DFT results

r²SCAN+D3(BJ) predicts that a neutral Ga vacancy (site 5 of 6) in InGa3TeSe3 (P1) (32-atom cell, from the pure elements) (remark: doubtful) has a ΔE_f of 2.46 eV.

PBEsol predicts that the neutral V_{P} defect (site 4 of 4) in indium gallium phosphide InGa6P7 (Imm2, orthorhombic) (28-atom cell, from the pure elements) has a ΔE_f of 2.55 eV.